Calculated properties

According to r2SCAN+rVV10, a surface O atom (bonded to Hf, and to Si of the adsorbate; accepting an H bond from O; level with the adsorbate-free surface's top heavy atom) beside the adsorbed product of the step O-H* + SiH3(NSi2H6) → O-SiH3* + disilazane on hydroxyl-covered monoclinic HfO2(-111) with OH densities of 2.3 nm⁻² (terminal) and 2.3 nm⁻² (bridging) (coverage 0.76 per nm²) (remark: the product may have lower forms) has a bond length O-Hf of 2.03 Å, a bond length O-Si (to the adsorbate) of 1.64 Å and a hydrogen-bond length from H to its acceptor (accepted from O) of 2.21 Å.